Calculated properties

crystal & method & result \\
\hline
selenium substituted for silicon at site 1 (next to 1 Ti and 4 Si) in atomic layer 2 of wide sample 1 of an amorphous Ti0.50Si0.50 contact on silicon & PET-MAD (a learned potential, unrelaxed) & segregation energy ΔE_seg vs. bulk -0.407 eV \\
B for Si in plane 4 (site 4, with 4 Si as neighbours) at a contact of amorphous Ti0.50Si0.50 on Si, sample 9 & PET-MAD (a learned potential, unrelaxed) & segregation energy ΔE_seg vs. bulk -0.149 eV \\
Ga replacing Ge at site 10 of an amorphous Ti0.50(Si,Ge)0.50 film in contact with Si0.5Ge0.5 (sample 7, coordination: 3 Ti, 1 Ge, 3 Si) & r²SCAN (VASP, relaxed) & segregation energy ΔE_seg vs. bulk -0.66 eV; n-SBH change 0.0313 eV; dopant-induced volume change -1.40 Å^3 \\
In-for-Ge substitution at site 4 in plane 3 of the a-Ti0.33(Si,Ge)0.67-on-Si0.5Ge0.5 contact (coordination 1 Ti + 1 Ge + 3 Si, sample 4) & r²SCAN (VASP, relaxed) & segregation energy ΔE_seg vs. bulk -0.563 eV; n-SBH change 0.437 eV; dopant-induced volume change 6.50 Å^3 \\
substitutional In on Si site 1 of plane 2, with 4 Si nearest neighbors, in wide sample 4 of an amorphous Ti0.50Si0.50 contact to Si & PET-MAD (a learned potential, unrelaxed) & segregation energy ΔE_seg vs. bulk -0.574 eV \\
In for Si in plane 2 (site 1, with 1 Hf and 4 Si as neighbours) at a contact of amorphous Hf0.50Si0.50 on Si, sample 3 & HSE06 with spin–orbit coupling & segregation energy ΔE_seg vs. bulk -1.38 eV; n-SBH change 0.213 eV \\
S-for-Ge substitution at site 3 in plane 1 of the a-Ti0.50(Si,Ge)0.50-on-Si0.5Ge0.5 contact (coordination 1 Ti + 2 Ge + 2 Si, sample 17) & PET-MAD (a learned potential, unrelaxed) & segregation energy ΔE_seg vs. bulk -1.15 eV \\
substitutional As on Si site 1 of plane 4, with 4 Si nearest neighbors, in wide sample 8 of an amorphous Ti0.50Si0.50 contact to Si & PET-MAD (a learned potential, unrelaxed) & segregation energy ΔE_seg vs. bulk -0.219 eV \\
atom of antimony inserted among 4 Zr and 5 Si neighbours in a void of the amorphous Zr0.50Si0.50 contact film on Si (sample no. 2, site no. 2) & PET-MAD (a learned potential, unrelaxed) & segregation energy ΔE_seg vs. bulk 1.89 eV \\
C-on-Si substitution with 6 Ti and 2 Si neighbours in the film of the a-Ti0.50Si0.50-on-Si contact (site 1, sample 11) & HSE06 with spin–orbit coupling & segregation energy ΔE_seg vs. bulk 0.457 eV; n-SBH change -0.0188 eV \\
As-on-Si substitution with 4 Co and 1 Si neighbours in the film of the a-Co0.50Si0.50-on-Si contact (site 4, sample 2) & r²SCAN (VASP, unrelaxed) & segregation energy ΔE_seg vs. bulk -0.0897 eV; n-SBH change 0.0108 eV \\
atom of boron inserted among 1 Co and 3 Si neighbours in a void of the amorphous Co0.50Si0.50 contact film on Si (sample no. 1, site no. 1) & HSE06 with spin–orbit coupling & segregation energy ΔE_seg vs. bulk -1.12 eV; n-SBH change 0.00886 eV \\